{"compound": "α-cristobalite SiO2(101) with 4.9 single silanols per nm²", "system": "band of the O-H stretch of hydrogen-bonded OH bonded to In and Si (one mode per cell) at the reacting site after the step In-O-H* + HfCl4 → In-O-HfCl3* + HCl (earlier: InMe3 binds at O-H and loses Me as CH4, then H2O replaces the grafted group's Me with OH, releasing CH4 (twice)), 1.6 nm² cell", "method": "r2SCAN+rVV10", "remark": "such values missed their lab check in r2SCAN+rVV10; the product may have lower forms; rough for a hydrogen-bonded group", "Morse-estimated fundamental ν_01 [cm⁻¹]": 2986}